Within DFT (PBEsol), VTiNb<sub>2</sub>Se<sub>8</sub> (C2/m) (+0.75% (001) biaxial strain) is found to have a longest distance from Se to its first shell of neighbours of 2.576 Å and a strain normal to the (001) plane of -0.372 %.
Cr2SeTe (Pmn21) (+2.4% uniaxial strain along [100]) was studied in DFT (PBEsol), where its longest distance from Se to its first shell of neighbours equals 2.609 Å and its mean transverse strain equals -1.039 %.
Pt<sub>3</sub>TiSSe<sub>7</sub> (Pm) (3 GPa) was studied in r2SCAN+D3(BJ), where its longest distance from Se to its first shell of neighbours equals 2.703 Å and its change in volume equals -7.388 %.
NbSe<sub>2</sub>F (Amm2) was studied in DFT (PBEsol), where its longest distance from Se to its first shell of neighbours equals 2.607 Å.
Within PBE+D3(BJ), W3ZrSe8 (Pmm2) is found to have a longest distance from Se to its first shell of neighbours of 2.679 Å.
Within rVV10, molybdomenite (PbSeO<sub>3</sub>) (+0.8% (001) biaxial strain) is found to have a longest distance from Se to its first shell of neighbours of 1.754 Å and a strain normal to the (001) plane of -0.531 %.
Within DFT (PBE), ordered GeS0.2Se0.2Te0.6 (Cm, #8) (uniaxial strain ε = +2% along [010]) is found to have a longest distance from Se to its first shell of neighbours of 2.718 Å and a mean transverse strain of -0.623 %.
PdPtSe<sub>4</sub> (P2<sub>1</sub>/c) (+1% (001) biaxial strain) was studied in rev-vdW-DF2, where its longest distance from Se to its first shell of neighbours equals 2.489 Å and its strain normal to the (001) plane equals -2.524 %.
Within PBE+D3(BJ), W<sub>4</sub>S<sub>7</sub>Se (Pm) (uniaxial strain ε = +1% along [010]) is found to have a longest distance from Se to its first shell of neighbours of 2.531 Å and a mean transverse strain of -0.172 %.
Cd3SeTe2 (Cm) (+1% uniaxial strain along [001]) was studied in DFT (PBEsol), where its longest distance from Se to its first shell of neighbours equals 2.676 Å and its mean transverse strain equals -0.404 %.
Within r2SCAN meta-GGA, In<sub>6</sub>Se<sub>7</sub> (P2<sub>1</sub>/m) (uniaxial strain ε = +2% along [100]) is found to have a longest distance from Se to its first shell of neighbours of 3.155 Å and a mean transverse strain of -0.605 %.
Within r2SCAN+rVV10, Ge<sub>4</sub>SSe<sub>2</sub>Te (Pm) (uniaxial strain ε = +1.5% along [100]) is found to have a longest distance from Se to its first shell of neighbours of 2.571 Å and a mean transverse strain of -0.421 %.
Within PBE+D3(BJ), SnSeS (P1) (+1% (001) biaxial strain) is found to have a longest distance from Se to its first shell of neighbours of 2.747 Å and a strain normal to the (001) plane of -1.093 %.
Within PBE+D3(BJ), Sb<sub>2</sub>Se<sub>3</sub> (Pnma) (uniaxial strain ε = -0.5% along [001]) is found to have a longest distance from Se to its first shell of neighbours of 2.789 Å and a mean transverse strain of 0.157 %.
Within r2SCAN+D3(BJ), Ga<sub>6</sub>Al<sub>2</sub>Te<sub>3</sub>Se<sub>3</sub>S<sub>2</sub> (Pm) (1.5 GPa) is found to have a longest distance from Se to its first shell of neighbours of 2.514 Å and a change in volume of -4.644 %.
Within r2SCAN+D3(BJ), W<sub>2</sub>Ta<sub>2</sub>Se<sub>7</sub>Te (P1) (uniaxial strain ε = +1.6% along [001]) is found to have a longest distance from Se to its first shell of neighbours of 2.607 Å and a mean transverse strain of -0.202 %.
Sn<sub>4</sub>S<sub>7</sub>Se (Cm) (+1.5% (100) biaxial strain) was studied in PBE+D3(BJ), where its longest distance from Se to its first shell of neighbours equals 2.714 Å and its strain normal to the (100) plane equals -1.496 %.
TaZr<sub>2</sub>HfSe<sub>8</sub> (P2/m) (uniaxial strain ε = -3.6% along [001]) was studied in PBE+D3(BJ), where its longest distance from Se to its first shell of neighbours equals 2.674 Å and its mean transverse strain equals 0.366 %.
Ge<sub>8</sub>Se<sub>3</sub>Te<sub>5</sub> (Cm) (-1.5% (001) biaxial strain) was studied in r2SCAN meta-GGA, where its longest distance from Se to its first shell of neighbours equals 3.225 Å and its strain normal to the (001) plane equals 1.366 %.
Within DFT (PBE), EuGa2S2Se2 (Pm) (-1.5% biaxial strain in the (001) plane) is found to have a longest distance from Se to its first shell of neighbours of 2.484 Å and a strain normal to the (001) plane of 0.774 %.
RbBSe<sub>3</sub> (P2<sub>1</sub>/c) (-0.8% (100) biaxial strain) was studied in r2SCAN meta-GGA, where its longest distance from Se to its first shell of neighbours equals 2.089 Å and its strain normal to the (100) plane equals 0.555 %.
HgCd<sub>5</sub>Se<sub>6</sub> (Cm) (uniaxial strain ε = -1.2% along [100]) was studied in DFT (PBEsol), where its longest distance from Se to its first shell of neighbours equals 2.657 Å and its mean transverse strain equals 0.440 %.
Within PBE+D3(BJ), monoclinic InSe (C2/m) (at 0.5 GPa) (remark: doubtful: this method may have relaxed the cell to another structure than the given one) is found to have a longest distance from Se to its first shell of neighbours of 2.865 Å and a change in volume of -5.447 %.
Within DFT (PBEsol), MnCaSSe (Cm) (uniaxial strain ε = +1.6% along [100]) is found to have a longest distance from Se to its first shell of neighbours of 2.912 Å and a mean transverse strain of -0.485 %.